At the hybrid DFT (HSE06) level, Pd2Pt2NiCu3 (P4mm) (1 + 1 superlattice) shows a density of states N(E) averaged over approximately E$_{F}$ ± 0.4 eV of 0.365 states/eV per atom, a spin polarization near E$_{F}$ of -15.61 % and a largest local spin magnetic moment μ$_{spin}$ of 1.339 μB.
At the HISS+SOC level, Pb$_{3}$In$_{3}$Ir$_{4}$ (P2/m) (superlattice with 1/1 periodicity) shows a calculated band gap E$_{g}$ of 0.00 eV.
At the HSEsol level, Cu3Au-type Pt$_{3}$Ti (remark: doubtful: the average over energy may be far from the value at the Fermi level itself, and can even change the other way) shows a density of states N(E) averaged over approximately E$_{F}$ ± 0.4 eV of 0.317 states/eV per atom.
At the r2SCAN+D3(BJ) level, an atomically thin sheet of NbTaCSe$_{2}$ (remark: doubtful) shows a density of states N(E) averaged over approximately E$_{F}$ ± 0.2 eV of 0.227 states/eV per atom.
According to SevenNet-l3i5 (machine-learned potential), ordered Sr$_{1.5}$Ca$_{1.5}$Zn (Pmmm) (superlattice with 1/1 periodicity) has a V/N of 39.1 Å³/atom.
According to PBEsol+DMFT, Ni$_{2}$ZrSiGe (I4mm) (superlattice with 1/1 periodicity) has a largest long-lived d-shell local moment in the paramagnetic state of 0.065 μB, a maximum instantaneous local moment of a d shell of 0.968 μB and a quasiparticle mass enhancement of 1.160.
At the r2SCAN+rVV10 level, Cr$_{4}$BC (P4/mbm) (superlattice with 2/2 periodicity) shows a density of states N(E) averaged over approximately E$_{F}$ ± 0.4 eV of 0.770 states/eV per atom.
At the PET-OMat-S (machine-learned potential) level, NbCoNi4 (F-43m) shows a V/N of 12.0 Å³/atom.
At the hybrid DFT (HSE06) level, Pt$_{2}$Ir$_{2}$PdV (Cm) (superlattice with 2/2 periodicity) shows a formation energy per atom of -0.23 eV/atom.
At the DFT (PBEsol) level, BaCuBi (P63/mmc) shows a formation energy per atom of -0.56 eV/atom.
According to DFT (PBEsol), SnSi2Ge2C (Pm) (1 + 1 superlattice) has a formation energy per atom of 0.34 eV/atom.
At the DFT (PBEsol) level, Y2MoO2 (I4/mmm) shows a compression modulus of 82 GPa.
At the PET-OMat-S (machine-learned potential) level, Cu$_{2}$PtAg (P2/c) (superlattice with 2/2 periodicity) shows a compression modulus of 144 GPa.
According to HSE03, Al$_{2}$PtNiZr$_{8}$ (P422) has a calculated band gap E$_{g}$ of 0.00 eV.
According to rSCAN, PbLiNaGeBr$_{3}$Cl$_{3}$ (R3) (superlattice with 2/2 periodicity) has a calculated band gap E$_{g}$ of 3.65 eV.
According to PET-OMat-S (machine-learned potential), Al$_{4}$CoFe$_{2}$ (I4/mmm) has a V/N of 13.1 Å³/atom.
At the PET-OMat-S (machine-learned potential) level, Cu$_{2}$Ba$_{2}$AsSb (Pmma) shows an elastic Debye temperature θ$_{D}$ of 247.2 K.
At the hybrid DFT (HSE06) level, VNbKCsN$_{4}$ (Pmm2) (superlattice with 2/2 periodicity) shows a calculated band gap E$_{g}$ of 1.81 eV.
According to r2SCAN+D3(BJ), TiZrCl$_{4}$Br$_{4}$ (P2) (superlattice with 1/1 periodicity) has a formation energy per atom of -1.85 eV/atom.
At the PBEsol+D3 level, ZnMg$_{3}$Se$_{2}$S$_{2}$ (Cmm2) (superlattice with 1/1 periodicity) shows an optical transition energy (median) of 6.207 eV.
According to MACE-MPA-0 (machine-learned potential), TiTa (Pmmm) (superlattice with 1/1 periodicity) has a V/N of 17.7 Å³/atom.
According to DFT (r2SCAN), HgAuCsTeSe (Aem2) (superlattice with 1/1 periodicity) has an electron effective mass m* of 0.49 mₑ.
According to GFN1-xTB (tight binding), GeC (Cmmm) has a V/N of 16.9 Å³/atom.
At the r2SCAN-L level, Ni$_{5}$Fe (Cmmm) (remark: doubtful: it includes the strain energy of another functional's geometry) shows a formation energy per atom of -0.06 eV/atom.
According to PET-OMat-S (machine-learned potential), Al$_{2}$RuCu (P4/mmm) (superlattice with 2/2 periodicity) has a formation energy per atom of -0.48 eV/atom.
According to PET-OMat-S (machine-learned potential), NiCoHf$_{2}$ (Amm2) has a V/N of 16.0 Å³/atom.
According to hybrid DFT (HSE06), TiNiPt2AlGa (Pmm2) (2 + 2 superlattice) has a calculated band gap E$_{g}$ of 0.00 eV.
At the r2SCAN+D3(BJ) level, an atomically thin sheet of SnZnO$_{3}$ (2L, θ = 0°, O aligned over a deeper O atom) shows a bilayer binding energy of 0.466 J m-2.
According to PET-OMAD-S (machine-learned potential), Ir$_{4}$ZrY$_{3}$ (P4/mmm) has a stiffness matrix element C44 of 60.23 GPa, a largest normal-mode wavenumber at the simulation cell's Brillouin-zone center of 228.6 1/cm, a polycrystalline Poisson's ratio ν (Hill average) of 0.358, a longitudinal wave velocity of the polycrystalline aggregate of 4.073 km s⁻¹, a transverse wave speed c$_{T}$ in a polycrystalline solid of 1.915 km s⁻¹ and an elastic Debye temperature θ$_{D}$ of 241.0 K.
At the DFT (PBEsol) level, Rh$_{3}$Ir$_{3}$Hf$_{4}$ (Cmmm) (superlattice with 1/1 periodicity) shows a formation energy per atom of -0.75 eV/atom.
According to hybrid DFT (HSE06), ordered Mg$_{0.5}$Cd$_{0.5}$Se (I-42d) has a length of lattice vector a of 6.037 Å, a cell parameter along the c axis of 12.11 Å, a mass per unit volume of 4.435 g/cc, a mean distance to the closest neighbouring atom of 2.595 Å and an average distance between Mg and its 4 nearest neighbours of 2.573 Å.
At the DFT (PBEsol) level, Ga$_{2}$ZnIr$_{2}$Co$_{2}$Fe (P4/mmm) (superlattice with 2/2 periodicity) shows a V/N of 12.4 Å³/atom.